Relaxed structures from a DFT study of the reaction CH3* → CH2* + H* (decomposition of an adsorbed fragment; the group's H moves to a surface Si atom that is bonded to its site, and its C atom bonds to a surface Si atom that is bonded to its site) at neighbouring atoms of two dimers in one row (Si-CH3 and Si-H) on otherwise clean Si(001)-2×1

They can include metastable forms, forms that only their symmetry keeps from distorting, and reference structures, such as a clean host or a free molecule. Many lattices were held, and may come from another functional. Learned potentials proposed many of the starting structures, and made any amorphous part.

A slab (1 C, 36 H and 112 Si atoms), relaxed in r2SCAN+rVV10 with the first 64 atoms held:
149
Lattice="15.3748 0 0 0 15.3748 0 0 0 25" pbc="T T F"
H 1.922 0.789 6
H 5.766 0.789 6
H 9.609 0.789 6
H 13.453 0.789 6
H 1.922 3.055 6
H 5.766 3.055 6
H 9.609 3.055 6
H 13.453 3.055 6
H 1.922 4.633 6
H 5.766 4.633 6
H 9.609 4.633 6
H 13.453 4.633 6
H 1.922 6.899 6
H 5.766 6.899 6
H 9.609 6.899 6
H 13.453 6.899 6
H 1.922 8.476 6
H 5.766 8.476 6
H 9.609 8.476 6
H 13.453 8.476 6
H 1.922 10.742 6
H 5.766 10.742 6
H 9.609 10.742 6
H 13.453 10.742 6
H 1.922 12.32 6
H 5.766 12.32 6
H 9.609 12.32 6
H 13.453 12.32 6
H 1.922 14.586 6
H 5.766 14.586 6
H 9.609 14.586 6
H 13.453 14.586 6
Si 1.922 1.922 6.968
Si 5.766 1.922 6.968
Si 9.609 1.922 6.968
Si 13.453 1.922 6.968
Si 1.922 5.766 6.968
Si 5.766 5.766 6.968
Si 9.609 5.766 6.968
Si 13.453 5.766 6.968
Si 1.922 9.609 6.968
Si 5.766 9.609 6.968
Si 9.609 9.609 6.968
Si 13.453 9.609 6.968
Si 1.922 13.453 6.968
Si 5.766 13.453 6.968
Si 9.609 13.453 6.968
Si 13.453 13.453 6.968
Si 0 1.922 8.327
Si 3.844 1.922 8.327
Si 7.687 1.922 8.327
Si 11.531 1.922 8.327
Si 0 5.766 8.327
Si 3.844 5.766 8.327
Si 7.687 5.766 8.327
Si 11.531 5.766 8.327
Si 0 9.609 8.327
Si 3.844 9.609 8.327
Si 7.687 9.609 8.327
Si 11.531 9.609 8.327
Si 0 13.453 8.327
Si 3.844 13.453 8.327
Si 7.687 13.453 8.327
Si 11.531 13.453 8.327
Si 3.864 0 9.685
Si 7.627 -0.001 9.684
Si 11.545 0.001 9.684
Si 15.317 0.001 9.676
Si 3.902 3.841 9.677
Si 7.669 3.843 9.682
Si 11.585 3.845 9.686
Si 15.354 3.843 9.684
Si 3.866 7.687 9.683
Si 7.64 7.69 9.688
Si 11.555 7.688 9.681
Si 15.318 7.686 9.676
Si 3.906 11.532 9.678
Si 7.668 11.531 9.685
Si 11.582 11.529 9.685
Si 15.358 11.531 9.682
Si 1.893 0 10.937
Si 1.95 3.843 10.936
Si 1.896 7.686 10.935
Si 1.953 11.532 10.936
Si 9.581 15.372 10.948
Si 9.629 3.854 10.952
Si 9.6 7.705 10.952
Si 9.629 11.529 10.953
Si 13.43 0.006 11.126
Si 5.787 3.834 11.128
Si 13.476 3.843 11.139
Si 5.745 7.688 11.135
Si 13.436 7.679 11.13
Si 5.786 11.535 11.135
Si 13.477 11.53 11.13
Si 5.74 15.37 11.143
Si 1.92 1.922 12.263
Si 9.604 1.925 12.269
Si 1.921 5.764 12.261
Si 9.638 5.784 12.267
Si 1.926 9.609 12.258
Si 9.605 9.617 12.288
Si 1.925 13.453 12.263
Si 9.574 13.45 12.268
Si 5.765 1.92 12.549
Si 13.452 1.918 12.545
Si 5.755 5.754 12.526
Si 13.452 5.761 12.546
Si 5.763 9.611 12.538
Si 13.473 9.605 12.527
Si 13.473 13.459 12.523
Si 5.773 13.452 12.554
Si 0.104 1.813 13.798
Si 7.788 1.803 13.811
Si 3.735 2.026 13.797
Si 11.424 2.019 13.797
Si 3.737 5.655 13.794
Si 11.425 5.693 13.793
Si 7.788 5.807 13.757
Si 0.104 5.867 13.793
Si 0.113 9.498 13.791
Si 7.789 9.599 13.778
Si 11.452 9.603 13.768
Si 3.739 9.715 13.792
Si 3.741 13.347 13.796
Si 11.443 13.417 13.753
Si 7.803 13.508 13.801
Si 0.11 13.559 13.797
Si 10.5 0.016 14.534
Si 0.989 3.841 14.531
Si 8.717 3.811 14.525
Si 2.854 7.686 14.526
Si 0.989 11.528 14.53
Si 2.851 15.372 14.531
Si 10.809 7.664 14.893
Si 10.767 11.519 14.932
Si 8.418 7.694 15.029
Si 8.367 11.543 14.973
Si 10.931 3.85 15.221
Si 0.628 7.683 15.248
Si 3.215 11.53 15.249
Si 8.285 15.348 15.24
Si 0.626 -0.001 15.256
Si 3.214 3.841 15.253
H 7.863 11.533 16.377
H 6.658 7.651 16.786
C 7.752 7.668 16.788
H 8.113 6.787 17.325
H 8.08 8.56 17.329

A slab (1 C, 36 H and 112 Si atoms), relaxed in r2SCAN+rVV10 with the first 64 atoms held:
149
Lattice="15.3748 0 0 0 15.3748 0 0 0 25" pbc="T T F"
H 1.922 0.789 6
H 5.766 0.789 6
H 9.609 0.789 6
H 13.453 0.789 6
H 1.922 3.055 6
H 5.766 3.055 6
H 9.609 3.055 6
H 13.453 3.055 6
H 1.922 4.633 6
H 5.766 4.633 6
H 9.609 4.633 6
H 13.453 4.633 6
H 1.922 6.899 6
H 5.766 6.899 6
H 9.609 6.899 6
H 13.453 6.899 6
H 1.922 8.476 6
H 5.766 8.476 6
H 9.609 8.476 6
H 13.453 8.476 6
H 1.922 10.742 6
H 5.766 10.742 6
H 9.609 10.742 6
H 13.453 10.742 6
H 1.922 12.32 6
H 5.766 12.32 6
H 9.609 12.32 6
H 13.453 12.32 6
H 1.922 14.586 6
H 5.766 14.586 6
H 9.609 14.586 6
H 13.453 14.586 6
Si 1.922 1.922 6.968
Si 5.766 1.922 6.968
Si 9.609 1.922 6.968
Si 13.453 1.922 6.968
Si 1.922 5.766 6.968
Si 5.766 5.766 6.968
Si 9.609 5.766 6.968
Si 13.453 5.766 6.968
Si 1.922 9.609 6.968
Si 5.766 9.609 6.968
Si 9.609 9.609 6.968
Si 13.453 9.609 6.968
Si 1.922 13.453 6.968
Si 5.766 13.453 6.968
Si 9.609 13.453 6.968
Si 13.453 13.453 6.968
Si 0 1.922 8.327
Si 3.844 1.922 8.327
Si 7.687 1.922 8.327
Si 11.531 1.922 8.327
Si 0 5.766 8.327
Si 3.844 5.766 8.327
Si 7.687 5.766 8.327
Si 11.531 5.766 8.327
Si 0 9.609 8.327
Si 3.844 9.609 8.327
Si 7.687 9.609 8.327
Si 11.531 9.609 8.327
Si 0 13.453 8.327
Si 3.844 13.453 8.327
Si 7.687 13.453 8.327
Si 11.531 13.453 8.327
Si 3.902 0.002 9.676
Si 7.67 0.001 9.682
Si 11.585 -0.002 9.688
Si 15.352 0.001 9.686
Si 3.865 3.843 9.684
Si 7.63 3.846 9.683
Si 11.545 3.843 9.684
Si 15.317 3.842 9.676
Si 3.905 7.686 9.676
Si 7.668 7.688 9.683
Si 11.582 7.69 9.686
Si 15.356 7.687 9.682
Si 3.864 11.531 9.683
Si 7.639 11.528 9.687
Si 11.552 11.53 9.683
Si 15.316 11.532 9.678
Si 1.95 0.001 10.935
Si 1.894 3.843 10.936
Si 9.582 3.848 10.95
Si 1.952 7.687 10.933
Si 1.894 11.533 10.935
Si 9.628 7.693 10.951
Si 9.596 11.513 10.954
Si 9.629 15.367 10.952
Si 5.787 0.01 11.125
Si 13.475 -0.001 11.144
Si 5.742 3.847 11.14
Si 13.431 3.836 11.126
Si 5.785 7.683 11.13
Si 13.476 7.689 11.134
Si 5.745 11.53 11.133
Si 13.433 11.537 11.133
Si 1.922 1.922 12.261
Si 9.604 1.92 12.275
Si 1.925 5.766 12.259
Si 9.578 5.773 12.265
Si 1.924 9.609 12.257
Si 9.607 9.601 12.291
Si 9.634 13.437 12.264
Si 1.921 13.455 12.261
Si 5.766 1.922 12.544
Si 13.453 1.926 12.548
Si 5.776 5.766 12.547
Si 13.474 5.757 12.524
Si 5.762 9.606 12.533
Si 13.469 9.613 12.535
Si 5.75 13.464 12.522
Si 13.448 13.453 12.552
Si 3.739 1.815 13.794
Si 11.426 1.819 13.805
Si 0.108 2.028 13.797
Si 7.785 2.038 13.811
Si 0.113 5.656 13.795
Si 7.806 5.723 13.792
Si 11.443 5.798 13.753
Si 3.744 5.874 13.788
Si 3.74 9.503 13.787
Si 7.787 9.594 13.776
Si 11.448 9.602 13.78
Si 0.113 9.718 13.794
Si 0.105 13.348 13.795
Si 7.781 13.422 13.751
Si 11.416 13.516 13.795
Si 3.737 13.565 13.793
Si 0.992 -0.001 14.53
Si 8.713 0.033 14.533
Si 2.862 3.847 14.526
Si 10.494 3.823 14.529
Si 0.991 7.688 14.53
Si 2.86 11.532 14.524
Si 10.745 7.688 14.933
Si 10.814 11.545 14.911
Si 8.34 7.667 15.017
Si 8.424 11.519 14.982
Si 8.28 3.875 15.228
Si 3.219 7.688 15.245
Si 0.637 11.533 15.249
Si 10.927 15.361 15.224
Si 3.218 0.002 15.254
Si 0.639 3.842 15.25
H 7.889 11.553 16.374
H 6.556 7.724 16.735
C 7.649 7.668 16.766
H 7.931 6.749 17.286
H 8.022 8.521 17.339

A slab (1 C, 36 H and 112 Si atoms), relaxed in r2SCAN+rVV10 with the first 64 atoms held:
149
Lattice="15.3748 0 0 0 15.3748 0 0 0 25" pbc="T T F"
H 1.922 0.789 6
H 5.766 0.789 6
H 9.609 0.789 6
H 13.453 0.789 6
H 1.922 3.055 6
H 5.766 3.055 6
H 9.609 3.055 6
H 13.453 3.055 6
H 1.922 4.633 6
H 5.766 4.633 6
H 9.609 4.633 6
H 13.453 4.633 6
H 1.922 6.899 6
H 5.766 6.899 6
H 9.609 6.899 6
H 13.453 6.899 6
H 1.922 8.476 6
H 5.766 8.476 6
H 9.609 8.476 6
H 13.453 8.476 6
H 1.922 10.742 6
H 5.766 10.742 6
H 9.609 10.742 6
H 13.453 10.742 6
H 1.922 12.32 6
H 5.766 12.32 6
H 9.609 12.32 6
H 13.453 12.32 6
H 1.922 14.586 6
H 5.766 14.586 6
H 9.609 14.586 6
H 13.453 14.586 6
Si 1.922 1.922 6.968
Si 5.766 1.922 6.968
Si 9.609 1.922 6.968
Si 13.453 1.922 6.968
Si 1.922 5.766 6.968
Si 5.766 5.766 6.968
Si 9.609 5.766 6.968
Si 13.453 5.766 6.968
Si 1.922 9.609 6.968
Si 5.766 9.609 6.968
Si 9.609 9.609 6.968
Si 13.453 9.609 6.968
Si 1.922 13.453 6.968
Si 5.766 13.453 6.968
Si 9.609 13.453 6.968
Si 13.453 13.453 6.968
Si 0 1.922 8.327
Si 3.844 1.922 8.327
Si 7.687 1.922 8.327
Si 11.531 1.922 8.327
Si 0 5.766 8.327
Si 3.844 5.766 8.327
Si 7.687 5.766 8.327
Si 11.531 5.766 8.327
Si 0 9.609 8.327
Si 3.844 9.609 8.327
Si 7.687 9.609 8.327
Si 11.531 9.609 8.327
Si 0 13.453 8.327
Si 3.844 13.453 8.327
Si 7.687 13.453 8.327
Si 11.531 13.453 8.327
Si 3.908 0.002 9.681
Si 7.681 0.002 9.691
Si 11.587 -0.001 9.692
Si 3.861 3.84 9.678
Si 7.638 3.849 9.69
Si 11.542 3.85 9.691
Si 15.322 3.839 9.67
Si 3.894 7.686 9.67
Si 7.66 7.686 9.671
Si 11.581 7.688 9.684
Si 15.35 7.689 9.679
Si 3.859 11.534 9.68
Si 7.647 11.525 9.691
Si 11.551 11.525 9.69
Si 15.319 11.534 9.674
Si 15.352 15.373 9.69
Si 1.895 3.839 10.934
Si 1.944 7.689 10.931
Si 9.614 7.704 10.936
Si 1.893 11.536 10.937
Si 1.953 15.371 10.937
Si 9.582 3.868 10.982
Si 9.593 11.509 10.978
Si 9.639 15.365 10.971
Si 5.797 0.002 11.136
Si 5.737 3.828 11.127
Si 13.44 3.823 11.115
Si 5.781 7.687 11.113
Si 13.474 7.7 11.132
Si 5.74 11.548 11.119
Si 13.443 11.547 11.124
Si 13.474 15.357 11.153
Si 1.923 5.766 12.249
Si 1.924 1.919 12.261
Si 9.608 1.931 12.289
Si 9.61 5.828 12.297
Si 1.924 9.609 12.256
Si 9.661 9.568 12.311
Si 9.662 13.435 12.289
Si 1.923 13.454 12.27
Si 13.462 1.917 12.543
Si 13.491 5.747 12.491
Si 5.733 5.756 12.506
Si 5.736 9.619 12.496
Si 13.459 9.633 12.521
Si 5.77 13.459 12.543
Si 5.769 1.918 12.555
Si 13.427 13.441 12.573
Si 11.489 5.803 13.746
Si 7.749 9.715 13.74
Si 3.738 1.811 13.799
Si 11.445 1.8 13.814
Si 0.112 2.02 13.796
Si 7.793 2.018 13.82
Si 7.736 5.638 13.779
Si 0.116 5.655 13.786
Si 3.729 5.871 13.786
Si 3.737 9.506 13.785
Si 0.107 9.721 13.784
Si 11.467 9.706 13.8
Si 0.098 13.338 13.798
Si 7.811 13.392 13.77
Si 11.406 13.38 13.84
Si 3.745 13.563 13.798
Si 8.721 0.009 14.544
Si 2.851 3.84 14.525
Si 10.543 3.812 14.524
Si 0.993 7.692 14.517
Si 2.86 11.535 14.528
Si 0.989 15.361 14.533
Si 8.226 7.687 14.701
Si 8.572 11.532 15.027
Si 11.323 7.736 15.079
Si 8.325 3.853 15.235
Si 3.222 7.689 15.246
Si 10.935 15.312 15.172
Si 0.628 3.842 15.25
Si 0.637 11.524 15.251
Si 10.975 11.518 15.256
Si 3.216 15.373 15.258
C 9.607 7.695 15.933
H 12.362 7.692 16.151
H 7.859 11.514 16.34
H 9.569 6.796 16.561
H 9.561 8.592 16.564

A slab (1 C, 36 H and 112 Si atoms), relaxed in r2SCAN+rVV10 with the first 64 atoms held:
149
Lattice="15.3748 0 0 0 15.3748 0 0 0 25" pbc="T T F"
H 1.922 0.789 6
H 5.766 0.789 6
H 9.609 0.789 6
H 13.453 0.789 6
H 1.922 3.055 6
H 5.766 3.055 6
H 9.609 3.055 6
H 13.453 3.055 6
H 1.922 4.633 6
H 5.766 4.633 6
H 9.609 4.633 6
H 13.453 4.633 6
H 1.922 6.899 6
H 5.766 6.899 6
H 9.609 6.899 6
H 13.453 6.899 6
H 1.922 8.476 6
H 5.766 8.476 6
H 9.609 8.476 6
H 13.453 8.476 6
H 1.922 10.742 6
H 5.766 10.742 6
H 9.609 10.742 6
H 13.453 10.742 6
H 1.922 12.32 6
H 5.766 12.32 6
H 9.609 12.32 6
H 13.453 12.32 6
H 1.922 14.586 6
H 5.766 14.586 6
H 9.609 14.586 6
H 13.453 14.586 6
Si 1.922 1.922 6.968
Si 5.766 1.922 6.968
Si 9.609 1.922 6.968
Si 13.453 1.922 6.968
Si 1.922 5.766 6.968
Si 5.766 5.766 6.968
Si 9.609 5.766 6.968
Si 13.453 5.766 6.968
Si 1.922 9.609 6.968
Si 5.766 9.609 6.968
Si 9.609 9.609 6.968
Si 13.453 9.609 6.968
Si 1.922 13.453 6.968
Si 5.766 13.453 6.968
Si 9.609 13.453 6.968
Si 13.453 13.453 6.968
Si 0 1.922 8.327
Si 3.844 1.922 8.327
Si 7.687 1.922 8.327
Si 11.531 1.922 8.327
Si 0 5.766 8.327
Si 3.844 5.766 8.327
Si 7.687 5.766 8.327
Si 11.531 5.766 8.327
Si 0 9.609 8.327
Si 3.844 9.609 8.327
Si 7.687 9.609 8.327
Si 11.531 9.609 8.327
Si 0 13.453 8.327
Si 3.844 13.453 8.327
Si 7.687 13.453 8.327
Si 11.531 13.453 8.327
Si 3.9 0.003 9.676
Si 7.669 0.001 9.682
Si 11.586 -0.001 9.687
Si 15.353 0.001 9.685
Si 3.864 3.843 9.685
Si 7.627 3.845 9.684
Si 11.544 3.843 9.684
Si 15.317 3.842 9.676
Si 3.905 7.686 9.677
Si 7.667 7.688 9.683
Si 11.583 7.689 9.684
Si 15.357 7.687 9.682
Si 3.865 11.531 9.682
Si 7.64 11.528 9.688
Si 11.554 11.53 9.682
Si 15.317 11.533 9.677
Si 1.949 0.001 10.936
Si 1.893 3.843 10.937
Si 9.581 3.847 10.948
Si 1.952 7.686 10.935
Si 9.63 7.691 10.95
Si 1.895 11.533 10.935
Si 9.599 11.513 10.953
Si 9.63 15.369 10.951
Si 5.786 0.012 11.126
Si 13.476 0 11.142
Si 5.74 3.848 11.142
Si 13.431 3.836 11.126
Si 5.785 7.681 11.133
Si 13.477 7.689 11.131
Si 5.744 11.529 11.133
Si 13.435 11.539 11.132
Si 1.92 1.922 12.263
Si 9.603 1.921 12.274
Si 1.926 5.765 12.261
Si 9.574 5.772 12.265
Si 1.925 9.609 12.258
Si 9.604 9.599 12.288
Si 9.635 13.439 12.262
Si 1.92 13.454 12.261
Si 5.764 1.924 12.547
Si 13.453 1.925 12.547
Si 13.475 5.757 12.522
Si 5.761 9.605 12.533
Si 13.472 9.614 12.53
Si 5.748 13.465 12.521
Si 5.776 5.766 12.553
Si 13.449 13.455 12.551
Si 11.444 5.796 13.749
Si 7.781 13.424 13.746
Si 3.736 1.818 13.797
Si 11.425 1.825 13.802
Si 0.105 2.027 13.799
Si 7.784 2.04 13.813
Si 0.112 5.655 13.796
Si 7.807 5.724 13.8
Si 3.743 5.872 13.794
Si 3.74 9.502 13.789
Si 7.786 9.592 13.776
Si 11.45 9.612 13.771
Si 0.114 9.718 13.792
Si 0.105 13.347 13.795
Si 11.417 13.523 13.791
Si 3.736 13.566 13.794
Si 0.99 -0.001 14.533
Si 8.711 0.035 14.532
Si 2.854 3.847 14.532
Si 10.496 3.826 14.536
Si 0.988 7.687 14.529
Si 2.86 11.532 14.523
Si 10.751 7.693 14.916
Si 10.813 11.552 14.905
Si 8.349 7.67 15.02
Si 8.424 11.521 14.976
Si 8.28 3.874 15.234
Si 3.214 7.688 15.246
Si 0.638 11.532 15.249
Si 10.927 15.366 15.22
Si 3.215 0.003 15.255
Si 0.629 3.842 15.256
H 7.887 11.557 16.367
H 6.604 7.691 16.778
C 7.698 7.68 16.785
H 8.029 6.785 17.319
H 8.049 8.561 17.328

A slab (1 C, 38 H and 112 Si atoms), relaxed in r2SCAN+rVV10 with the first 64 atoms held:
151
Lattice="15.3748 0 0 0 15.3748 0 0 0 25" pbc="T T F"
H 1.922 0.789 6
H 5.766 0.789 6
H 9.609 0.789 6
H 13.453 0.789 6
H 1.922 3.055 6
H 5.766 3.055 6
H 9.609 3.055 6
H 13.453 3.055 6
H 1.922 4.633 6
H 5.766 4.633 6
H 9.609 4.633 6
H 13.453 4.633 6
H 1.922 6.899 6
H 5.766 6.899 6
H 9.609 6.899 6
H 13.453 6.899 6
H 1.922 8.476 6
H 5.766 8.476 6
H 9.609 8.476 6
H 13.453 8.476 6
H 1.922 10.742 6
H 5.766 10.742 6
H 9.609 10.742 6
H 13.453 10.742 6
H 1.922 12.32 6
H 5.766 12.32 6
H 9.609 12.32 6
H 13.453 12.32 6
H 1.922 14.586 6
H 5.766 14.586 6
H 9.609 14.586 6
H 13.453 14.586 6
Si 1.922 1.922 6.968
Si 5.766 1.922 6.968
Si 9.609 1.922 6.968
Si 13.453 1.922 6.968
Si 1.922 5.766 6.968
Si 5.766 5.766 6.968
Si 9.609 5.766 6.968
Si 13.453 5.766 6.968
Si 1.922 9.609 6.968
Si 5.766 9.609 6.968
Si 9.609 9.609 6.968
Si 13.453 9.609 6.968
Si 1.922 13.453 6.968
Si 5.766 13.453 6.968
Si 9.609 13.453 6.968
Si 13.453 13.453 6.968
Si 0 1.922 8.327
Si 3.844 1.922 8.327
Si 7.687 1.922 8.327
Si 11.531 1.922 8.327
Si 0 5.766 8.327
Si 3.844 5.766 8.327
Si 7.687 5.766 8.327
Si 11.531 5.766 8.327
Si 0 9.609 8.327
Si 3.844 9.609 8.327
Si 7.687 9.609 8.327
Si 11.531 9.609 8.327
Si 0 13.453 8.327
Si 3.844 13.453 8.327
Si 7.687 13.453 8.327
Si 11.531 13.453 8.327
Si 3.903 0.002 9.678
Si 7.672 0.001 9.684
Si 11.589 -0.001 9.685
Si 15.354 0 9.685
Si 3.862 3.841 9.682
Si 7.638 3.847 9.692
Si 11.537 3.845 9.691
Si 15.318 3.839 9.673
Si 3.902 7.687 9.676
Si 7.661 7.688 9.679
Si 11.584 7.689 9.682
Si 15.356 7.688 9.681
Si 3.861 11.533 9.679
Si 7.643 11.526 9.688
Si 11.548 11.529 9.684
Si 15.319 11.534 9.673
Si 1.95 0.001 10.936
Si 1.893 3.843 10.935
Si 1.95 7.687 10.935
Si 9.623 7.697 10.936
Si 1.894 11.533 10.934
Si 9.635 15.37 10.95
Si 9.582 3.87 10.982
Si 9.594 11.499 10.966
Si 5.79 0.009 11.13
Si 5.739 3.84 11.136
Si 13.432 3.828 11.119
Si 5.782 7.683 11.131
Si 13.477 7.688 11.13
Si 5.741 11.535 11.123
Si 13.438 11.543 11.12
Si 13.477 15.37 11.143
Si 1.92 1.922 12.262
Si 9.611 1.922 12.283
Si 1.923 5.764 12.259
Si 9.577 5.814 12.295
Si 1.922 9.61 12.258
Si 9.607 9.574 12.301
Si 9.642 13.438 12.257
Si 1.921 13.454 12.261
Si 13.453 1.919 12.548
Si 13.473 5.746 12.51
Si 5.764 5.757 12.538
Si 5.755 9.617 12.521
Si 13.465 9.625 12.515
Si 5.752 13.46 12.525
Si 5.765 1.921 12.551
Si 13.444 13.451 12.551
Si 11.453 5.799 13.744
Si 7.792 13.419 13.746
Si 3.735 1.818 13.798
Si 11.432 1.798 13.817
Si 0.106 2.025 13.799
Si 7.788 2.023 13.819
Si 0.107 5.651 13.789
Si 7.779 5.736 13.801
Si 3.739 5.871 13.79
Si 3.739 9.503 13.787
Si 7.772 9.604 13.77
Si 11.448 9.608 13.761
Si 0.103 9.719 13.784
Si 0.103 13.346 13.793
Si 11.408 13.503 13.796
Si 3.736 13.563 13.795
Si 8.73 0.023 14.541
Si 2.852 3.847 14.53
Si 10.519 3.809 14.535
Si 0.978 7.687 14.516
Si 2.857 11.53 14.524
Si 0.99 15.37 14.532
Si 8.435 11.521 14.984
Si 10.841 11.54 14.973
Si 7.954 7.681 15.114
Si 11.23 7.697 15.116
Si 8.305 3.875 15.199
Si 3.203 7.688 15.239
Si 0.632 11.529 15.245
Si 10.945 15.341 15.246
Si 3.215 0.001 15.254
Si 0.626 3.842 15.253
H 6.845 7.697 16.115
C 9.596 7.69 16.059
H 12.355 7.674 16.099
H 7.888 11.55 16.372
H 11.347 11.521 16.377
H 9.596 6.809 16.716
H 9.598 8.568 16.72

A slab (1 C, 36 H and 112 Si atoms), relaxed in r2SCAN+rVV10 with the first 64 atoms held:
149
Lattice="15.3748 0 0 0 15.3748 0 0 0 25" pbc="T T F"
H 1.922 0.789 6
H 5.766 0.789 6
H 9.609 0.789 6
H 13.453 0.789 6
H 1.922 3.055 6
H 5.766 3.055 6
H 9.609 3.055 6
H 13.453 3.055 6
H 1.922 4.633 6
H 5.766 4.633 6
H 9.609 4.633 6
H 13.453 4.633 6
H 1.922 6.899 6
H 5.766 6.899 6
H 9.609 6.899 6
H 13.453 6.899 6
H 1.922 8.476 6
H 5.766 8.476 6
H 9.609 8.476 6
H 13.453 8.476 6
H 1.922 10.742 6
H 5.766 10.742 6
H 9.609 10.742 6
H 13.453 10.742 6
H 1.922 12.32 6
H 5.766 12.32 6
H 9.609 12.32 6
H 13.453 12.32 6
H 1.922 14.586 6
H 5.766 14.586 6
H 9.609 14.586 6
H 13.453 14.586 6
Si 1.922 1.922 6.968
Si 5.766 1.922 6.968
Si 9.609 1.922 6.968
Si 13.453 1.922 6.968
Si 1.922 5.766 6.968
Si 5.766 5.766 6.968
Si 9.609 5.766 6.968
Si 13.453 5.766 6.968
Si 1.922 9.609 6.968
Si 5.766 9.609 6.968
Si 9.609 9.609 6.968
Si 13.453 9.609 6.968
Si 1.922 13.453 6.968
Si 5.766 13.453 6.968
Si 9.609 13.453 6.968
Si 13.453 13.453 6.968
Si 0 1.922 8.327
Si 3.844 1.922 8.327
Si 7.687 1.922 8.327
Si 11.531 1.922 8.327
Si 0 5.766 8.327
Si 3.844 5.766 8.327
Si 7.687 5.766 8.327
Si 11.531 5.766 8.327
Si 0 9.609 8.327
Si 3.844 9.609 8.327
Si 7.687 9.609 8.327
Si 11.531 9.609 8.327
Si 0 13.453 8.327
Si 3.844 13.453 8.327
Si 7.687 13.453 8.327
Si 11.531 13.453 8.327
Si 3.897 0 9.675
Si 7.658 0 9.683
Si 11.563 0 9.695
Si 15.351 0 9.687
Si 3.875 3.842 9.686
Si 7.64 3.841 9.683
Si 11.565 3.843 9.668
Si 15.328 3.843 9.671
Si 3.898 7.687 9.676
Si 7.67 7.687 9.691
Si 11.562 7.687 9.7
Si 15.346 7.687 9.689
Si 3.875 11.533 9.686
Si 7.64 11.534 9.683
Si 11.565 11.532 9.668
Si 15.328 11.532 9.671
Si 1.948 0 10.94
Si 1.902 3.844 10.934
Si 9.612 3.841 10.921
Si 1.945 7.687 10.937
Si 1.902 11.531 10.934
Si 9.612 11.534 10.921
Si 9.605 0 10.971
Si 9.613 7.687 10.993
Si 5.774 0 11.13
Si 13.462 0 11.136
Si 5.755 3.836 11.145
Si 13.444 3.845 11.115
Si 5.779 7.687 11.127
Si 13.46 7.687 11.146
Si 5.755 11.539 11.145
Si 13.444 11.53 11.114
Si 1.924 1.925 12.262
Si 9.576 1.941 12.266
Si 9.603 5.73 12.272
Si 1.921 5.765 12.26
Si 1.922 9.61 12.259
Si 9.603 9.645 12.272
Si 9.576 13.434 12.266
Si 1.925 13.45 12.263
Si 13.471 1.93 12.527
Si 13.462 5.749 12.537
Si 5.757 5.768 12.538
Si 5.758 9.607 12.537
Si 13.463 9.626 12.536
Si 13.472 13.445 12.527
Si 5.771 1.909 12.552
Si 5.772 13.465 12.552
Si 3.739 1.814 13.797
Si 7.802 1.86 13.799
Si 0.11 2.034 13.795
Si 11.438 1.967 13.759
Si 0.108 5.65 13.794
Si 7.792 5.718 13.77
Si 11.425 5.717 13.767
Si 3.734 5.874 13.796
Si 3.735 9.505 13.794
Si 0.109 9.723 13.792
Si 7.793 9.655 13.77
Si 11.426 9.658 13.768
Si 0.11 13.339 13.797
Si 11.44 13.407 13.759
Si 7.802 13.512 13.8
Si 3.742 13.564 13.799
Si 0.983 -0.001 14.523
Si 10.473 -0.001 14.526
Si 2.854 3.842 14.531
Si 0.982 7.687 14.52
Si 2.856 11.537 14.531
Si 8.427 7.686 14.834
Si 10.804 7.687 14.825
Si 8.356 3.803 15.005
Si 10.75 3.832 14.974
Si 10.751 11.542 14.975
Si 8.356 11.569 15.006
Si 8.267 -0.001 15.2
Si 3.203 7.69 15.248
Si 3.202 0.002 15.251
Si 0.628 3.843 15.261
Si 0.629 11.529 15.262
C 9.62 7.687 16.318
H 7.839 3.822 16.404
H 7.837 11.549 16.404
H 9.627 6.785 16.932
H 9.626 8.59 16.93
